At the r2SCAN level, Ga2Ag3Ba (Cmcm) shows a plasma frequency of 3.48 eV, a rms Fermi velocity of 4.81 ×10⁵ m/s, a resistivity times mean free path of 22.0 ×10⁻¹⁶ Ω m², a lowest plasma frequency of 3.00 eV, a highest plasma frequency of 4.22 eV and a resistivity times mean free path along best axis of 17.1 ×10⁻¹⁶ Ω m².
According to r2SCAN, PtGd3 (Pnma) has a states at the Fermi level of 0.86 per eV per atom.
According to r2SCAN, RhSc2Si2 (C2/m) has a nearest neighbours (Rh–Si) of 2.36 Å, a nearest neighbours (Si–Si) of 2.43 Å and a nearest neighbours (Sc–Si) of 2.74 Å.
At the r2SCAN level, NbTi3 (Pmmn) shows a mean interband ε2 from 800 to 2500 nm of 41.